Simulation summary

* AlPSe3 (R-3, rhombohedral), with the lattice vectors of FePSe3: vdW-DF-cx density of states within about 0.2 eV of the Fermi energy 0.306 states/eV per atom
* Nb2PbCaO6 (Amm2, orthorhombic): DFT (LDA) (remark: doubtful: it includes the strain energy of another functional's geometry) total-energy difference E − E_P4mm -22.74 meV atom⁻¹